r2SCAN+rVV10 predicts that the band of the Si-N stretch of N bonded to two C and Si (mixed with the symmetric N-C stretch of CH3 bonded to N; motion of the slab's own bonds; one mode per cell) at the reacting site after the step SiMe3(NMe2) → SiMe3* + NMe2* on bare α-quartz SiO₂(0001), closed by siloxane bridges (1.4 nm² per periodic cell) (remark: such values missed their lab check in r2SCAN+rVV10; the product may have lower forms; less sure, as it couples to atoms that were held) has an ω_harm of 701 cm⁻¹ and a harmonic freq. (deuterated, H → D) of 663 cm⁻¹.